According to LDA, BaSi4Sr in P2/m has a DOS within ~0.2 eV of EF of 0.245 states/eV per atom.

According to optB88-vdW, CoNi2Ru5 in I4/mmm (pressurized to 8 GPa) has a DOS within ~0.2 eV of EF of 1.172 states/eV per atom, a spin polarization near the Fermi level of -4.56 % and a highest spin magnetic moment among all atomic sites of 1.068 μB.

According to r²SCAN, HfNiO6Sr2 in P4/mmm (biaxially strained by -2.25% in the (110) plane) (remark: doubtful: the average over energy may be far from the value at the Fermi level itself, and can even change the other way) has a DOS within ~0.2 eV of EF of 0.402 states/eV per atom.

According to HSE06, AlPtRhRu in F-43m (remark: doubtful: the average over energy may be far from the value at the Fermi level itself, and can even change the other way) has a DOS within ~0.2 eV of EF of 1.138 states/eV per atom.

At the LAK level, CaCoGe in P4/nmm shows a DOS within ~0.2 eV of EF of 0.565 states/eV per atom.

At the BEEF-vdW level, Hf5O2Zr in C2 shows a DOS within ~0.2 eV of EF of 0.330 states/eV per atom.

At the vdW-DF-cx level, HfMo2Si4Zr3 in Amm2 (biaxially strained by +2% in the (001) plane) shows a DOS within ~0.2 eV of EF of 0.389 states/eV per atom.

At the LDA level, Hf2Se6Ti in C2/m shows a DOS within ~0.2 eV of EF of 0.135 states/eV per atom.

At the OFR2 level, Ti5Ge in P-62m shows a DOS within ~0.2 eV of EF of 1.129 states/eV per atom.

At the BEEF-vdW level, La2Pt3RhSn4 in P-4m2 (remark: doubtful) shows a DOS within ~0.2 eV of EF of 0.656 states/eV per atom.

According to HISS, AgAu in P2_1/m has a DOS within ~0.2 eV of EF of 0.252 states/eV per atom and an average vF of 13.11 10⁵ m/s.

According to GGA-PBEsol, NiRhTe in F-43m has a DOS within ~0.2 eV of EF of 1.052 states/eV per atom, an average vF of 3.902 10⁵ m/s, a C11 of 147.6 GPa, a C12 of 152.7 GPa and a C44 of -6.52 GPa.

At the HSE06 level, CeNi in Cmcm (-0.5% uniaxial deformation along [010]) shows a DOS within ~0.2 eV of EF of 0.748 states/eV per atom and an average vF of 2.954 10⁵ m/s.

According to AM05, AlNb2TaV2 in C2/m ([001], [010] shear strain component = +4.5%) has a DOS within ~0.2 eV of EF of 0.980 states/eV per atom.

At the HSE06 level, Co5Mo in Cmmm (using the FeCo5 cell parameters) shows a DOS within ~0.2 eV of EF of 0.411 states/eV per atom, a spin polarization near the Fermi level of 0.49 % and a highest spin magnetic moment among all atomic sites of 2.102 μB.

According to MN12-L, sudovikovite (PtSe2) (-0.5% uniaxial deformation along [11-20]) has a DOS within ~0.2 eV of EF of 0.054 states/eV per atom.

According to HISS, CuHfPd in I4mm (biaxially strained by -1% in the (110) plane) has a DOS within ~0.2 eV of EF of 0.260 states/eV per atom, an average vF of 7.040 10⁵ m/s, an energy relative to the unstrained structure of 3.763 meV atom⁻¹ and an average in-plane stress (tensile positive) of -3.877 GPa.

According to GGA-PBEsol, NbP2Zr in P-6m2 (pressurized to 5 GPa) has a DOS within ~0.2 eV of EF of 0.614 states/eV per atom and an average vF of 3.657 10⁵ m/s.

According to LDA, Pd2Ru3Ta3 in Pmmm has a DOS within ~0.2 eV of EF of 0.755 states/eV per atom.

According to r²SCAN, Mn3NiSi4Y2 in P-4m2 has a DOS within ~0.2 eV of EF of 0.438 states/eV per atom, a spin polarization near the Fermi level of 6.07 % and a highest spin magnetic moment among all atomic sites of 3.368 μB.

According to LDA, CuGaLa in P6_3/mmc has a DOS within ~0.2 eV of EF of 1.149 states/eV per atom.

According to r²SCAN, Ta2W5 in C2/m (biaxially strained by +2% in the (001) plane) has a DOS within ~0.2 eV of EF of 0.391 states/eV per atom, an energy relative to the unstrained structure of 18.97 meV atom⁻¹ and an average in-plane stress (tensile positive) of 9.138 GPa.

At the GGA-PBEsol level, K2FeRuO6 in R3m shows a DOS within ~0.2 eV of EF of 0.347 states/eV per atom, a spin polarization near the Fermi level of -23.79 % and a highest spin magnetic moment among all atomic sites of 1.163 μB.

According to GGA-PBEsol, Ag3Ga2 in P-3m1 has a DOS within ~0.2 eV of EF of 0.274 states/eV per atom.

According to GGA-PBEsol, CeRu2Si2 in I4/mmm has a DOS within ~0.2 eV of EF of 1.167 states/eV per atom, a spin polarization near the Fermi level of 22.41 % and a highest spin magnetic moment among all atomic sites of 0.227 μB.

At the r2SCAN+rVV10 level, CrRu2Pt6 in C2/m (remark: not the ground state; doubtful) shows a DOS within ~0.2 eV of EF of 1.089 states/eV per atom, a spin polarization near the Fermi level of 11.25 % and a highest spin magnetic moment among all atomic sites of 3.009 μB.

At the GGA-PBEsol level, AgAl3Eu in I4mm shows a DOS within ~0.2 eV of EF of 1.455 states/eV per atom, a spin polarization near the Fermi level of 73.19 %, a Hill-averaged shear modulus GH of 37.72 GPa, a Hill Young's modulus EH of 96.42 GPa, a C11 of 117.2 GPa and a C12 of 36.55 GPa.

According to HSE06, Sc5SiTe4 in I4/m (biaxially strained by +1.5% in the (001) plane) has a DOS within ~0.2 eV of EF of 0.507 states/eV per atom, an energy relative to the unstrained structure of 4.510 meV atom⁻¹ and an average in-plane stress (tensile positive) of 1.924 GPa.

According to optB88-vdW, MoRe2Te6 in C2/m (pressurized to 2 GPa) has a DOS within ~0.2 eV of EF of 0.569 states/eV per atom.

At the BEEF-vdW level, PbPd7 in Fm-3m (pressurized to 4 GPa) shows a DOS within ~0.2 eV of EF of 1.309 states/eV per atom.

At the v2-sregTM level, Te4TiZr in P2/m (+1% uniaxial deformation along [001]) shows a DOS within ~0.2 eV of EF of 0.336 states/eV per atom.

At the r²SCAN level, Mo5Ta2 in I4/mmm shows a DOS within ~0.2 eV of EF of 0.478 states/eV per atom, a Hill-averaged shear modulus GH of 107.9 GPa, a Hill Young's modulus EH of 283.6 GPa, a C11 of 447.1 GPa, a C12 of 159.7 GPa and a C13 of 158.2 GPa.